Computed values

Crystal; Symmetry; Case; Method; Remark; Result
strontium chromium oxide (SrCrO₄); I4₁/a, no. 88; Cl on the O site (Cl_O); r²SCAN with HSE06 band edges; further charges may be stable; "(+1/0) donor level above the valence band 2.15 eV; donor ionization energy (+1/0) 1.70 eV"
α-Li₂O; -; native O interstitial (Oᵢ); hybrid DFT (HSE06); further charges may be stable; "(+1/0) donor level above the valence band 0.69 eV; donor ionization energy (+1/0) 5.97 eV; (0/-2) transition level above the valence band 3.64 eV; (0/-2) transition level below the conduction band 3.02 eV"
silver tungsten oxide (Ag₂W₂O₇); P-1, no. 2; Ta on the W site (Ta_W), 2i Wyckoff site with reduced coordinates (0.23, 0.79, 0.05); hybrid DFT (HSE06); further charges may be stable; "acceptor ionization energy (0/-1) 0.42 eV; (0/-1) acceptor level below the conduction band 2.44 eV"
LaAgOS; P4/nmm, no. 129; Ag vacancy (V_Ag); hybrid DFT (HSE06); The perfect crystal gains by a distortion that a defect or a carrier set off in another calculation, so it is probably unstable at 0 K, and these numbers are for the undistorted form; "acceptor ionization energy (0/-1) 0.02 eV; (0/-1) acceptor level below the conduction band 2.35 eV"